Relaxed structures from a DFT study of the reaction Si2H6* → 2 SiH3* on Si-terminated TaSi2(10-12) precovered with 6.5 I per nm²

They can include metastable forms and reference structures, such as a clean host or a free molecule. Learned potentials proposed many of the starting structures, and made any amorphous part.

A slab (I10Si60Ta27), relaxed in rev-vdW-DF2 with the first 45 atoms held:
97
Lattice="14.3049 0 0 -4.6427 10.6756 0 0 0 25" pbc="T T F"
Si 10.787 1.638 6
Si 6.519 2.264 6.038
Si -0.298 5.197 6
Si 9.74 5.822 6.038
Si 2.923 8.755 6
Si -1.344 9.381 6.038
Si 13.721 0.529 6.488
Si 2.636 4.087 6.488
Si 5.857 7.646 6.488
Ta 8.317 0.564 6.88
Si 4.068 1.101 6.86
Ta 11.538 4.123 6.88
Si 7.289 4.66 6.86
Ta 0.454 7.681 6.88
Si 10.509 8.218 6.86
Ta 0.257 3.004 7.31
Ta 3.478 6.563 7.31
Ta 6.698 10.121 7.31
Ta 1.67 0.107 7.74
Ta 4.891 3.665 7.74
Ta 8.112 7.224 7.74
Si 9.069 3.049 7.759
Si -2.015 6.607 7.759
Si 1.205 10.166 7.759
Si 12.182 1.921 8.132
Si 1.098 5.48 8.132
Si 4.319 9.038 8.132
Si 6.761 2.045 8.581
Si 2.493 2.671 8.62
Si 9.981 5.604 8.581
Si 5.714 6.229 8.62
Si -1.103 9.162 8.581
Si 8.935 9.788 8.62
Si 9.695 0.936 9.069
Si -1.389 4.494 9.069
Si 1.831 8.053 9.069
Si 0.042 1.508 9.442
Si 3.263 5.067 9.442
Si 6.483 8.625 9.442
Ta 4.291 0.971 9.461
Ta 7.512 4.53 9.461
Ta 10.733 8.088 9.461
Ta 10.536 3.411 9.891
Ta -0.548 6.97 9.891
Ta 2.672 10.528 9.891
Ta 11.95 0.523 10.288
Si 5.067 3.466 10.334
Ta 0.848 4.113 10.336
Si 8.269 6.989 10.33
Si -2.813 10.58 10.299
Ta 4.103 7.635 10.353
Si 8.193 2.313 10.737
Si 11.345 5.864 10.683
Si 0.281 9.431 10.66
Si 2.692 2.47 11.117
Si 4.942 10.235 11.13
Si 12.804 3.105 11.165
Si 1.743 6.666 11.17
Si 9.147 9.585 11.237
Si 5.859 5.995 11.37
Si 5.726 1.336 11.72
Si -2.208 8.504 11.69
Si 8.876 4.909 11.83
Ta 0.297 1.455 12.016
Ta 3.459 4.887 12.006
Si -0.876 5.427 12.029
Ta 6.777 8.559 11.959
Si 2.37 9.004 12.045
Si 10.399 1.924 12.185
Ta 3.332 0.271 12.346
Ta 9.795 7.37 12.378
Ta 6.554 3.722 12.469
Ta 0.005 7.95 12.764
Si 12.259 0.327 12.877
Ta 8.006 0.736 12.859
Ta 11.165 4.455 12.879
Si 4.444 8.34 12.982
Si -3.592 9.949 13.114
Si 4.091 2.648 13.197
Si 1.163 5.526 13.208
Si 7.446 6.352 13.295
Si 0.875 10.247 13.518
Si 1.653 3.198 13.616
Si -2.183 6.829 13.588
Si 12.85 2.591 13.708
Si 8.889 3.097 13.763
Si 5.546 10.266 13.922
I 3.784 6.414 14.58
I 9.861 8.679 15.103
I 5.607 3.29 15.194
I 2.318 10.582 15.557
I 11.742 5.287 15.658
I 7.512 6.206 15.838
I 13.027 1.719 16.084
I 1.932 3.487 16.178
I 9.173 2.77 16.304
I 5.822 9.588 16.332
